r²SCAN+D3(BJ) predicts that monoclinic ScSb$_3$Se$_4$TeS (space group Pm, no. 6) has a density of 5.450 g/cm³, a mean distance to the nearest neighbour of 2.725 Å, a lattice constant a of 7.002 Å, a lattice constant b of 3.968 Å, a lattice constant c of 9.997 Å and a β of the conventional cell of 103.6 °.
DFT (r2SCAN) predicts that tetragonal Hf$_2$Pd$_3$Ag (space group P4mm, no. 99) (+1% uniaxial strain along [001]) has a lattice constant a of 3.434 Å, a lattice constant c of 8.782 Å, a density of 12.57 g/cm³, a mean distance to the nearest neighbour of 2.791 Å, a shortest distance from Hf to its first shell of neighbours of 2.741 Å and a longest distance from Hf to its first shell of neighbours of 3.090 Å.
LDA+U predicts that KFeO3 (space group R3) has a largest spin moment on one atom of 2.756 μB.
DFT (r2SCAN) predicts that tetragonal NaAlZrO$_4$ (space group I$\bar{4}$, no. 82) has a density of 2.994 g/cm³, a mean distance to the nearest neighbour of 1.877 Å, a lattice constant a of 5.270 Å, a lattice constant c of 8.194 Å and a mean distance from the Zr site to its 4 nearest neighbours of 1.968 Å.
PET-MAD-S 1.6 (machine-learned potential) gives IrRh7 (space group Fm-3m) a lowest optical phonon at the zone centre (negative if imaginary) of 113.3 cm⁻¹.
DFT (r2SCAN) gives rhombohedral Cu$_5$Sn (space group R32, no. 155) a density of states within about 0.2 eV of the Fermi level of 0.275 states/eV per atom, a Drude plasma energy (mean over directions) of 6.782 eV, a Drude plasma energy (in the basal plane) of 6.856 eV, a Drude plasma energy (along c) of 6.630 eV, a resistivity times mean free path, ρλ (mean over directions) of 10.14 10⁻¹⁶ Ω m² and a resistivity times mean free path, ρλ (in the basal plane) of 9.557 10⁻¹⁶ Ω m².
hybrid DFT (HSE06) predicts that tetragonal Nb$_4$Mn (space group I4/m, no. 87) (+2% biaxial strain in the (001) plane) (remark: without LO-TO splitting) has a highest zone-center phonon frequency of 241 cm⁻¹.
MACE-MPA-0 (machine-learned potential) gives tetragonal CdZnSnSe$_4$ (space group I$\bar{4}$, no. 82) a lowest optical phonon at the zone centre (negative if imaginary) of 55.20 cm⁻¹.
DFT (r2SCAN) gives cubic CaZn$_3$O$_4$ (space group P$\bar{4}$3m, no. 215) a lowest optical phonon at the zone centre (negative if imaginary) of 136.3 cm⁻¹, a mean lattice thermal conductivity at 300 K of 16.95 W/(m K) and a mean lattice thermal conductivity at 300 K with a single isotope of each element of 17.70 W/(m K).
PET-OMat-S (machine-learned potential) predicts that orthorhombic TiV$_2$ (space group Cmmm, no. 65) has a shear modulus (Hill average) of 33.04 GPa, a Young's modulus (Hill average) of 91.82 GPa, a Poisson's ratio (Hill average) of 0.390, a longitudinal speed of sound in a polycrystal of 5.699 km/s, a transverse speed of sound in a polycrystal of 2.423 km/s and an elastic Debye temperature of 332.6 K.
DFT (r2SCAN) predicts that Y3CoAl3Si2 (space group P-62m) has a formation energy of -0.74 eV per atom.
DFT (LDA) gives trigonal Al$_2$CF$_2$ (space group P$\bar{3}$m1, no. 164) (remark: doubtful) a hole mass (harmonic mean over directions) of 0.569 m_e.
SevenNet-l3i5 (machine-learned potential) gives rhombohedral VPbO$_2$ (space group R$\bar{3}$m, no. 166) (+1% uniaxial strain along [11-20]) (remark: without LO-TO splitting) a highest zone-center phonon frequency of 476 cm⁻¹.
rev-vdW-DF2 predicts that tetragonal Sc$_2$O$_2$BrI (space group P4mm, no. 99) has a lowest optical phonon at the zone centre (negative if imaginary) of 38.72 cm⁻¹.
PET-MAD-S 1.6+D3(BJ) (machine-learned potential) gives trigonal Sr$_3$SSe$_2$ (space group P$\bar{3}$m1, no. 164) (at 1 GPa) a volume of 28.6 Å³ per atom.
DFT (LDA) predicts that CoSi2 (space group I4/mcm) has a density of states within about 0.4 eV of the Fermi level of 0.352 states/eV per atom.